Calculated properties

RPBE//rev-vdW-DF2 run on elementary step SiH2I* + * → SiHI* + H* on TaSi2(10-12) with Si termination finished: activation barrier from the adsorbed reactant = 0.24 eV
DFT-r2SCAN run on alpha-quartz SiO2 (P3221), H-C pair (H_i–C_Si), charge -1, C1 symmetry, atom: the defect's H, with 1 C as neighbours finished: single-atom (Einstein) wavenumber (stiffest axis, with all other atoms held) = 2872 cm-1, single-atom (Einstein) wavenumber (middle axis, with all other atoms held) = 1429 cm-1, single-atom (Einstein) wavenumber (softest axis, with all other atoms held) = 1376 cm-1
rev-vdW-DF2 run on CHCHC/TiSi(210) (Si termination, lattice parameters b < c < a) finished: net Bader charge on the adsorbate = -2.16 e, work function change on adsorption (one adsorbate per 0.97 nm²) = -0.21 eV, highest harmonic wavenumber of the adsorbate = 2997 cm-1
transition-state theory on optB88-vdW//r2SCAN+rVV10 run on a-Si3N4 slab terminated by NH2 (4.3 nm⁻²) and NH (4.3 nm⁻²), reaction [C2H2N3]* + MoCl5 → Cl* + [C2H2N3]MoCl4 at a full inhibitor layer of 1,2,4-triazole (bound by triazole + NH2* → C2H2N3* + NH3; 3.4 per nm²), less one molecule per cell,, A = 1.16 nm², P = 10 Pa (remark: not checked against measurements; its edge-sharing tetrahedra may be unusually reactive; one patch of a glass that a learned potential made; the slab has a lower form; with estimated vibrations) finished: log10 of the rate constant of the reaction from the adsorbed state in s⁻¹ (400 °C) = -1.4
HSE06 + Boltzmann transport with a constant mean free path run on Hf3Ni2Si3 (Cmcm), r2SCAN structure, axes a < b < c (remark: the same calculation in r2SCAN missed its lab check) finished: ordinary weak-field Hall coefficient at 295 K (negative if electron-like) (field along a) = -1.11 ×10⁻¹⁰ m³/C, ordinary weak-field Hall coefficient at 295 K (negative if electron-like) (field along b) = 0.494 ×10⁻¹⁰ m³/C, ordinary weak-field Hall coefficient at 295 K (negative if electron-like) (field along c) = 8.47 ×10⁻¹⁰ m³/C, ordinary weak-field Hall coefficient at 295 K (negative if electron-like) (averaged over directions) = 2.62 ×10⁻¹⁰ m³/C
HISS run on a Si vacancy near the interface of Si4O5N2 on Si(001), 5.0 Å into the Si from interface 2, at a site bonded to 4 Si (remark: one site in one model; a nearby site is lower; a lower state of another sort isn't counted; the same calculation in HSE06 missed its lab check) finished: transition level above valence band of Si (+2/0) = 0.03 eV
DFT-r2SCAN run on interstitial H in amorphous InGaZnO4 of low density (5.53 g/cm³), charge +1, as a hydroxyl whose O is bonded to Ga at 1.98 Å, Zn at 2.04 Å, Ga at 2.26 Å, with the next O 2.46 Å from H (remark: a learned potential made the glass; this method's wavenumbers just missed their lab check) finished: harmonic O-H stretch wavenumber = 3728 cm-1, O-H bond length = 0.967 Å, Bader charge of H = 0.59 e
PBEsol ΔSCF on r2SCAN+rVV10 geometries run on adsorbate-free Ir (111) facet, surface Ir atom (bonded to 9 Ir, and to Si of the adsorbate; level with the adsorbate-free surface's top heavy atom) beside intact adsorbed SiCl4, areal coverage of 0.98 per square nanometer (remark: its lab check passed, but had no case like this; at best metastable, as a reacted form is lower) finished: core-level Ir 4f7/2 binding energy (from the Fermi level, calibrated to one measured line) = 60.51 eV, core-level Ir 4f7/2 binding-energy shift (relative to the substrate's own line) = -0.30 eV